Computed values

Q: What does PBEsol give for the band of the rock of CH3 bonded to C (the 2nd highest in wavenumber of 3 such; 3 modes per cell) at the reacting site before the step O-H* + O-Hf(NEtMe)3* → (O)2Hf(NEtMe)2* + HNEtMe (earlier: Hf(NEtMe)4 binds at O-H and loses NEtMe as HNEtMe) on amorphous SiO2 with a surface OH density of 4.1 nm⁻² (1.5 nm² cell) (remark: such values missed their lab check in r2SCAN+rVV10; one small patch, and a learned potential made the glass)?
A: The intensity-weighted harmonic frequency ΣI_iω_i/ΣI_i is 871 cm-1.

Q: What does rev-vdW-DF2 give for the band of the wag of SiH2 bonded to two Si (one mode per cell) at the reacting site before the step SiH2* → Si* + H2(g) (bridging the two atoms of one dimer (Si and Si)) on otherwise uncovered (001) face of silicon in its 2×1 reconstruction (2.4 nm² cell)?
A: The ν̃_harm is 542 cm-1.